DFT results

| Crystal | System | Functional | Remark | Result |
|---|---|---|---|---|
| 180-degree domain wall lying in (010) in ferroelectric Pca21 HfO₂ | with the tetragonal pattern reversed and the polar layers in register, which is locally Pbca, strained across the polar axis by 0% along a and +3% along b | r2SCAN+rVV10 | not checked against measurements | theoretical band gap (of a single domain, on the supercell's k-mesh) 4.9 eV; theoretical band gap (with the walls, on the supercell's k-mesh) 4.8 eV; valence band edge relative to a single domain's -0.01 eV; conduction band edge relative to a single domain's -0.13 eV |
| rock salt ZnO with Ca on 8.33% of the cation sites | stress-free, one quasi-random Zn44Ca4O48 cell | HSE06 on r2SCAN+rVV10 geometries | this method missed its lab check | theoretical band gap (counting any defect levels) 3.0 eV |
| perovskite LaScO3 | (001) film at 0% biaxial strain, space group Pnma | r2SCAN+rVV10 | not checked against measurements | theoretical band gap 4.5 eV |
| wurtzite Al0.75Sc0.25N with Ga on 8.33% of the cation sites | (0001) film at -2% biaxial strain, one quasi-random Al32Sc12Ga4N48 cell, lowest unconstrained path found for polarization reversal in 48 formula units | HSE06 on r2SCAN+rVV10 geometries | - | theoretical band gap (at the transition state) 4.4 eV |
| the 180° domain wall on (010) in polar orthorhombic (Pca21) ZrO2 | with the tetragonal pattern kept and the polar layers in register, strained across the polar axis by -1.5% along a and 0% along b | r2SCAN+rVV10 | not checked against measurements | theoretical band gap (of a single domain, on the supercell's k-mesh) 4.4 eV; theoretical band gap (with the walls, on the supercell's k-mesh) 4.4 eV; valence band edge relative to a single domain's 0.04 eV; conduction band edge relative to a single domain's 0.03 eV |
| zinc- and silicon-codoped wurtzite GaN, with 8.33% and 8.33% of cation sites occupied, respectively | (0001)-oriented film at -2% biaxial strain, single Ga₄₀Zn₄Si₄N₄₈ special quasirandom structure | HSE06 on r2SCAN+rVV10 geometries | this method missed its lab check | theoretical band gap (counting any defect levels) 3.0 eV |
| layered hexagonal AlN (layers constrained to be planar) with 8.33% of all cations replaced by Y, exclusively in alternate basal planes | supercell of Al₄₄Y₄N₄₈, σij = 0 for all components | DFT-PBEsol | the same calculation in HSE06 missed its lab check | theoretical band gap (counting any defect levels) 2.5 eV |
| Ba-doped m-ZrO₂ (P21/c), 3.12 cat% Ba, with 1.56% compensating O vacancies | coherent with the (111) plane of the polar phase at +1% biaxial strain, in its own most stable orientation, one SQS supercell (Zr₃₁BaO₆₃) | HSE06 on r2SCAN+rVV10 geometries | not checked against measurements | theoretical band gap (counting any defect levels) 5.3 eV |
| B-substituted Pbca HfO₂ (antipolar orthorhombic), B/(all cations) = 12.5%, compensating O vacancy site fraction = 3.12% | fully relaxed Hf₂₈B₄O₆₂ supercell, one special quasi-random structure | HSE06 on r2SCAN+rVV10 geometries | not checked against measurements | theoretical band gap (counting any defect levels) 5.6 eV |
| cation-codoped polar orthorhombic Hf₀.₅Zr₀.₅O₂ containing Al (6.25% of cation sites) and Ta (6.25% of cation sites) | (001)-oriented film at -2% biaxial strain, single Hf₁₄Zr₁₄Al₂Ta₂O₆₄ special quasirandom structure | HSE06 on r2SCAN+rVV10 geometries | not checked against measurements | theoretical band gap (counting any defect levels) 5.3 eV |
| HfO₂ in the orthorhombic Pbcn structure with 25% Zr substitution on the cation sublattice | fully relaxed Hf₂₄Zr₈O₆₄ supercell, one special quasi-random structure | r2SCAN+rVV10 | - | theoretical band gap (counting any defect levels) 5.2 eV |
| rutile SnO2 | stress-free, space group P42/mnm | HSE06 on r2SCAN+rVV10 geometries | not checked against measurements | theoretical band gap 2.9 eV |